Calculated properties

Within r2SCAN+rVV10, Mg-doped m-HfO$_{2}$ (P21/c), 3.12 cat% Mg, with 1.56% compensating O vacancies (clamped to the polar phase's (111) plane at -1% biaxial strain, in its own lowest orientation, one quasi-random Hf31MgO63 cell) (remark: the monoclinic phase is strongly distorted) is found to have an effective coordination number of Mg of 5.3, a mean bond length at Mg sites of 2.092 angstrom, an effective coordination number of Hf of 6.3, a mean bond length at Hf sites of 2.110 angstrom, an effective coordination number of O of 3.3 and a mean bond length at O sites of 2.113 angstrom.
Within r2SCAN+rVV10, a shorted capacitor of polar (Pca21) Hf0.5Zr0.5O2 (111) between Mo(111) electrodes (6 cation planes thick, ordered alloy, bcc Mo strained to fit the film, abrupt single-domain model, polarization counted from cubic fluorite, at the interface that the polarization points toward) (remark: not checked against measurements; the electrode is strained by up to 7.2%) is found to have a surface density of contacts between the film's O and the electrode's Mo of 6.6 per nm², a closest O(film)···Mo(electrode) contact of 2.02 angstrom, a mean interfacial bond length between film O and electrode Mo of 2.04 angstrom, a surface density of contacts between the film's Hf and the electrode's Mo of 11.0 per nm², a closest Hf(film)···Mo(electrode) contact of 3.09 angstrom and a mean interfacial bond length between film Hf and electrode Mo of 3.43 angstrom.
Within scalar-relativistic ωB97M-V, the Cl–Hf pair (neutral atoms, isolated) (lowest electronic state found, head-on collision, by centre-of-mass energy) (remark: not checked against measurements; lacks spin-orbit coupling, which matters here) is found to have a distance of closest approach r$_{0}$ at E = 1 eV of 1.728 angstrom, a distance of closest approach r$_{0}$ at E = 3 eV of 1.672 angstrom, a distance of closest approach r$_{0}$ at E = 10 eV of 1.537 angstrom, a distance of closest approach r$_{0}$ at E = 30 eV of 1.335 angstrom and a distance of closest approach r$_{0}$ at E = 100 eV of 1.061 angstrom.
A Ga atom (bonded to 5 O; 3.87 Å from the defect) at an O vacancy holding one H (charge -1; as H on metal; the missing O was bonded to 2 In and 2 Zn; nearest metals In at 1.7 Å, Zn at 1.8 Å, In at 2.1 Å, Zn at 2.3 Å and Ga at 3.4 Å) in amorphous InGaZnO4 of low density (5.24 g/cm³) was studied in HSE06 on r2SCAN geometries (remark: such values missed their lab check; a learned potential made the glass; it may ionize in a larger cell; metals trap two of the electrons, and in HSE06 such forms are almost never as stable as charge +1), where its ⁷¹Ga QCC (C_Q) equals -18.6 MHz.
Within harmonic transition-state theory on RPBE//rev-vdW-DF2, the reaction HCl* → Cl* + H* on Ni/Si-terminated NiSi(111) precovered with 3.5 Cl per nm² (1.16 nm² cell) (remark: the reactant is unbound in this method, so this means little) is found to have a log10 of the rate constant of the forward reaction in s⁻¹ at 200 °C of 7.5, a log10 of the rate constant of the forward reaction in s⁻¹ at 300 °C of 8.2 and a log10 of the rate constant of the forward reaction in s⁻¹ at 400 °C of 8.8.
Within rev-vdW-DF2, the reaction RhCp(CO)2* → Rh(cyclo[CCHCHCHCH])(CO)2* + H* on Rh(111) precovered with 1.3 (Cp) per nm² (1.57 nm² cell) (remark: this method missed its lab check on clean surfaces' barriers; it may split as it lands; the barrier may be too high, as the path starts above the reactants' lowest state) is found to have an intrinsic activation energy of the surface step, from the adsorbed reactant of 0.64 eV.
Within ωB97X-D3(BJ), the gas-phase reaction HCl + cyclo[OSiH2OSiH2OSiH2] → HOSiH2OSiH2OSiH2Cl (second reactant: a molecular model of a siloxane ring of three Si; surface modeled: silica) is found to have a distance between the H and Cl atoms of the reacting bond in the first reactant of 1.28 angstrom, a Mayer bond index for the H-Cl bond that reacts in the first reactant of 0.99, a R_Si–O (reacting bond in reactant 2) of 1.64 angstrom, a Mayer bond index for the Si-O bond that reacts in the second reactant of 1.11 and a Hirshfeld charge of the reacting Si atom in the second reactant of 0.51 e.
The reaction [C5H7O2]* + Ru(tmm)(CO)3 → [C5H7O2]Ru(tmm)(CO)2* + CO (Ru(tmm)(CO)3 = tricarbonyl(trimethylenemethane)ruthenium) at a full inhibitor layer of acetylacetone (enol) (bound by Hacac → C5H7O2* + ½ H2; 2.7 per nm²), less one molecule per cell, on clean cobalt (0001) surface (1.47 nm² cell, gas at 10 Pa) was studied in transition-state theory on rev-vdW-DF2//r2SCAN+rVV10 (remark: not checked against measurements; other bonds change too; with estimated vibrations), where its log10 of the net rate per site in s⁻¹ at 150 °C, ignoring competing reactions equals -9.0, its log10 of the net rate per site in s⁻¹ at 250 °C, ignoring competing reactions equals -4.5 and its log10 of the net rate per site in s⁻¹ at 350 °C, ignoring competing reactions equals -1.4.
Within PBEsol, cubic BAs (No. 216) (in tension along [100], other stresses relaxed) is found to have a true stress at 30% tensile strain of 50.8 GPa, a true stress at 32.5% tensile strain of 50.8 GPa, a true stress at 35% tensile strain of 49.8 GPa and a true stress at 37.5% tensile strain of 48.2 GPa.
(cyclopentadienyl)trimethoxohafnium adsorbed on a full inhibitor layer of bis(dimethylamino)dimethylsilane (bound by SiMe2(NMe2)2 + H* → SiC4H12N* + C2H7N; 2.1 per nm²), less one molecule per cell, on a-SiO$_{2}$ with an OH site density of 4.1 sites/nm² (1.45 nm² cell) was studied in rev-vdW-DF2//r2SCAN+rVV10 (remark: not checked against measurements; one patch of a glass that a learned potential made; the reference layer relaxed to a lower form; the slab has a lower form), where its adsorption energy of the intact molecule, negative when bound equals -0.78 eV.
Within LAK on r2SCAN geometries, an In atom (bonded to 6 O; 3.60 Å from the defect) at an O vacancy holding one H (charge -1; as H on metal; the missing O was bonded to 2 In and 1 Ga; nearest metals Ga at 2.0 Å, In at 2.7 Å, In at 3.0 Å, In at 3.1 Å and In at 3.4 Å) in a-InGaZnO (In:Ga:Zn = 10:1:1) (remark: such values missed their lab check, which had only other elements; a learned potential made the glass; it may ionize in a larger cell; metals trap two of the electrons, and in HSE06 such forms are almost never as stable as charge +1; includes a lasting rearrangement of the glass) is found to have a ¹¹⁵In NMR quadrupolar coupling parameter C_Q of -205 MHz.
Within r2SCAN+rVV10, SiH$_{2}$Cl$_{2}$ adsorbate on the unpassivated Ta-terminated θ-TaN(0001) surface (coverage 1.12 per nm², intact) (remark: the surface is metastable, as it has a lower form; at best metastable, as a reacted form is lower in r2SCAN+rVV10) is found to have a q$_{ads}$ (Bader, net) of -1.13 e and a ΔΦ of -0.04 eV.